MoH2Br6 in P-1 / r2SCAN+U+rVV10 / formation energy -0.4 eV atom⁻¹
Ag1 Ca1 Pd1 Sr1 in F-43m, #216 / r2SCAN / formation energy -0.4 eV atom⁻¹
Cu1 Ga1 Pd1 Pt1 in F-43m, #216 / r2SCAN / formation energy -0.5 eV atom⁻¹
Li2 Se3 Si1 in Cmc21, #36 / r2SCAN / formation energy -1.0 eV atom⁻¹
Gd1 O8 Se2 Tl1 in P-3m1, #164 / r2SCAN / formation energy -1.5 eV atom⁻¹
Ga3 Ir2 Ni1 Ti3 in P-62m, #189 / r2SCAN / formation energy -0.8 eV atom⁻¹
Fr2Cd2Te3 in C2/m / r2SCAN+rVV10 / formation energy -0.9 eV atom⁻¹
Co3 Ru1 in I4/mmm, #139 / r2SCAN / formation energy 0.1 eV atom⁻¹
Al1 O4 Sc1 Zn1 in Imma, #74 / r2SCAN / formation energy -3.0 eV atom⁻¹
Li1 Np2 O8 Sr1 in C2/m, #12 / r2SCAN / formation energy -2.8 eV atom⁻¹
cesium hexachlorocerate(IV) (Cs2CeCl6) in P-3m1, #164 / r2SCAN+rVV10 / formation energy -2.4 eV atom⁻¹ [expt.: Cs2CeCl6 (phase not stated): formation enthalpy -1974.1 kJ/mol (298 K)]
YAgAl2 in R-3m / r2SCAN / formation energy -0.5 eV atom⁻¹
Ge2 Mg1 Rh2 Y1 in P-3m1, #164 / r2SCAN / formation energy -0.8 eV atom⁻¹
Tl3Pb2SbS6 in C2/m / r2SCAN+rVV10 / formation energy -0.4 eV atom⁻¹
Ga1 In1 Pd2 Sc4 in R-3m, #166 / r2SCAN / formation energy -0.7 eV atom⁻¹
Ir1 Mo5 Nb6 in Immm, #71 / r2SCAN / formation energy -0.2 eV atom⁻¹